Calculated properties

C8H10INO (space group P-1)
functional: HSE06+D3
remark: doubtful
directionally averaged hole effective mass (harmonic mean): 4.822 mₑ

Ni2Cu4Al intermetallic (space group C2/m)
functional: PBEsol
average of the 12 shortest interatomic distances from the Ni site: 2.518 angstrom

MgV4Co5 intermetallic (space group P4/mmm)
functional: r2SCAN
remark: doubtful
magnetization M: 0.72 Bohr magnetons per atom

ordered BaSrSn0.5Ge0.5S4 (space group Pm)
functional: HSE06
formation energy: -1.56 eV per atom

RuCu4Ag4 intermetallic (space group I4/mmm)
functional: PBEsol
formation energy: 0.30 eV per atom

GdBaO6I (space group P312)
functional: PBEsol
cell volume per atom: 16.8 Å^3/atom

CuGe2P3 (space group Imm2)
functional: HSE06
remark: doubtful
calculated Eg: 0.40 eV
experiment: CuGe2P3 (phase not stated): band gap 0.9 eV (298 K)

Na4HgP2 (space group R-3m)
functional: HSE06@PBE
calculated lowest direct band-gap energy E_dir: 1.804 eV

UPt2In intermetallic (space group I4/mmm), ε_biax = +3% in the (001) plane
functional: MACE-MPA-0 (machine-learned potential)
cell volume per atom: 20.5 Å^3/atom

Ni2Cu2Al3 intermetallic (space group I4mm)
functional: r2SCAN+rVV10
remark: doubtful: it includes the strain energy of another functional's geometry
formation energy: -0.42 eV per atom

SbOBr (space group P4/nmm), +4.5% biaxial strain in the (001) plane, other dimensions held
functional: OFR2
calculated Eg: 1.33 eV

In2GaBNP3 (space group P1), +2% biaxial strain in the (010) plane
functional: r2SCAN
directionally averaged hole effective mass (harmonic mean): 0.168 mₑ
strain energy: 8.513 meV/atom
mean biaxial stress (tension positive): 3.883 GPa